DFT results

compound & space group & system & theory & result \\
\hline
Al3Sc & Pm-3m & randomly placed Cl atoms on Al sites, 2.9 per 100 lattice sites, or 4% of the Al sites & r2SCAN on PBEsol geometries & approximate Sc share of the projected DOS at the Fermi level 67 %; approximate Al share of the projected DOS at the Fermi level 30 %; approximate Cl share of the projected DOS at the Fermi level 3 % \\
nickel monosilicide & Pnma, #62 & random substitution of nickel by cobalt, 3.1 per 100 lattice sites, or 6% of the Ni sites & r2SCAN on PBEsol geometries & approximate Ni share of the projected DOS at the Fermi level 74 %; approximate Si share of the projected DOS at the Fermi level 18 %; approximate Co share of the projected DOS at the Fermi level 8 % \\
titanium disilicide & Fddd, #70 & random substitution of silicon by indium, 11.9 per 100 lattice sites, or 18% of the Si sites & r2SCAN on PBEsol geometries & approximate Ti share of the projected DOS at the Fermi level 76 %; approximate Si share of the projected DOS at the Fermi level 12 %; approximate In share of the projected DOS at the Fermi level 12 % \\
molybdenum & Im$\bar{3}$m, #229 & random substitution of molybdenum by rhodium, 3.0 per 100 lattice sites & r2SCAN on PBEsol geometries & approximate Mo share of the projected DOS at the Fermi level 93 %; approximate Rh share of the projected DOS at the Fermi level 8 % \\
NiAl & Pm-3m & randomly placed Zr atoms on Al sites, 11.8 per 100 lattice sites, or 24% of the Al sites & r2SCAN on PBEsol geometries & approximate Ni share of the projected DOS at the Fermi level 79 %; approximate Al share of the projected DOS at the Fermi level 5 %; approximate Zr share of the projected DOS at the Fermi level 16 % \\
copper & Fm$\bar{3}$m, #225 & random substitution of copper by zinc, 5.8 per 100 lattice sites & r2SCAN on PBEsol geometries & approximate Cu share of the projected DOS at the Fermi level 96 %; approximate Zn share of the projected DOS at the Fermi level 4 % \\